DFT results

crystal	space group	method	result	lab value
BGO (Bi4Ge3O12)	-	HSE06	calculated smallest valence-to-conduction band separation at the same k-point 4.99 eV	band gap 4.1 eV (eulytite, 298 K, approximate value)
SrGe(BO3)2	R-3, no. 148	HSE06	calculated smallest valence-to-conduction band separation at the same k-point 6.84 eV	-
Bi4MgO9	P2/c, no. 13	HSE06	calculated smallest valence-to-conduction band separation at the same k-point 2.68 eV; mass per unit volume 8.34 g/cm3; E_hull (compound itself excluded from the hull) 86 meV atom⁻¹	-
YSbO4	P4/nbm, no. 125	r²SCAN	calculated smallest valence-to-conduction band separation at the same k-point 3.00 eV	-
Mg6MnO8	Fm-3m, no. 225	r²SCAN+U	calculated smallest valence-to-conduction band separation at the same k-point 3.48 eV	-
cadmoindite (CdIn2S4)	-	HSE06	calculated smallest valence-to-conduction band separation at the same k-point 2.43 eV	smallest direct gap 2.5 eV (300 K, reflectivity)
Li3As	P63/mmc	HSE06+D3	calculated smallest valence-to-conduction band separation at the same k-point 2.73 eV; mass per unit volume 2.77 g/cm3; E_hull (compound itself excluded from the hull) 22 meV atom⁻¹	density 2.42 g/cm³ (hexagonal, calculated from crystal structure)
double perovskite Sr2YSbO6	-	HSE06	calculated smallest valence-to-conduction band separation at the same k-point 5.85 eV; calculated E_g (with SOC) 5.78 eV	-